DFT results

compound; case; method; remark; result
Ir(hfac)(CO)2 adsorbed on Ir(111) precovered with 15.5 Zn per nm²; 1.61 nm² cell, hfac: hexafluoroacetylacetonate; rev-vdW-DF2; -; "net QTAIM charge on the adsorbate -1.47 e; adsorption-induced work function change 0.56 eV; ω_max of the adsorbate (harmonic) 3099 cm-1"
Ru(CH2CHCHCH2)(PhEt) adsorbed on Ru(10-15) precovered with 5.9 O per nm²; 1.69 nm² cell, PhEt: ethylbenzene; rev-vdW-DF2; "the layer rearranges into a higher form than its reference, and a lower one may exist; the search may have missed a lower arrangement of the layer"; "net QTAIM charge on the adsorbate -0.21 e; adsorption-induced work function change -0.96 eV; ω_max of the adsorbate (harmonic) 3090 cm-1"
atomic P adsorbed on Mo/Si-terminated tetragonal MoSi2(110); -; rev-vdW-DF2; -; "net QTAIM charge on the adsorbate -1.11 e; work function shift on adsorption at 1 adsorbate per 1.25 nm² 0.19 eV; ω_max of the adsorbate (harmonic) 362 cm-1"
SiH₂Cl₂/C54-TiSi₂(111) (Si termination, F precoverage 15.4 nm⁻²); 1.36 nm² cell; rev-vdW-DF2; "the surface itself rearranges; the layer rearranges into a lower form than its reference; may include a further rebuilding of the surface"; "net QTAIM charge on the adsorbate 0.03 e; adsorption-induced work function change -0.10 eV; ω_max of the adsorbate (harmonic) 2225 cm-1"